| Compound | Space group | Case | Theory | Atomic volume [Å³ per atom] |
|---|---|---|---|---|
| PbZn3Se2Te2 | Cm | - | HSE06 | 29.6 |
| potassium zinc oxide K2ZnO2 | I4/mmm | - | OFR2 | 19.6 |
| gallium aluminum nitride Ga3AlN4 | Amm2 | +1.5% uniaxial strain along [001] | r2SCAN | 11.2 |
| Cd3In2GaP3Se3 | Cm | +1.6% biaxial strain in the (010) plane | r2SCAN | 26.6 |
| barium cobalt iridium arsenide Ba2CoIr3As4 | C222 | - | PET-OMat-S (machine-learned potential) | 21.5 |
| zinc vanadium gallium carbide ZnV4GaC2 | P-6m2 | - | r2SCAN+SOC | 11.8 |
| In3BP4 | Amm2 | - | SG4 | 21.3 |
| indium gallium antimonide InGa4Sb5 | R3m | - | r2SCAN | 30.1 |
| Ca3MgAg2 | P4/mmm | - | r2SCAN | 27.1 |
| In2AlBAs4 | Amm2 | - | r2SCAN | 23.0 |
| Nb-Al compound NbAl2 | P6/mmm | - | PBEsol | 16.0 |
| Mg-Ta-Rh compound MgTaRh2 | I4/mmm | - | r2SCAN+SOC | 15.2 |
| Mg2STe | P3m1 | - | PBEsol | 27.5 |
| tungsten germanide WGe2 | I4/mmm | -2% biaxial strain in the (001) plane | SevenNet-l3i5 (machine-learned potential) | 15.0 |
| AgCuCdSnSeS3 | P1 | +1.5% biaxial strain in the (010) plane | LDA | 22.6 |
| Fe-Pd-Cu-Pt compound Fe2Pd4CuPt | Cmmm | - | EAM (force field) | 13.6 |
| Au-Ag-Cu-In compound Au2AgCuIn2 | P-4m2 | - | PBEsol | 20.5 |
| zirconium tin platinum selenide Zr2SnPtSe8 | P3m1 | +2% biaxial strain in the (0001) plane | HSE06+D3(BJ) | 23.5 |
| Ti-Au-Zn-Al compound TiAuZnAl | F-43m | - | OFR2 | 15.5 |
| barium strontium zinc silicide BaSrZn2Si2 | P-3m1 | - | r2SCAN | 25.3 |
| barium rhodium tantalum oxide Ba2RhTaO6 | Fm-3m | - | PET-MAD-S 1.6 (machine-learned potential) | 13.3 |
| TiAs2S6 | R3 | -1.5% biaxial strain in the (0001) plane | PET-OMAD-S+D3(BJ) (machine-learned potential) | 20.4 |
| LaSAt | C2/m | - | rVV10 | 36.7 |
| Ca-Au compound Ca3Au2 | P-3m1 | - | LDA | 25.7 |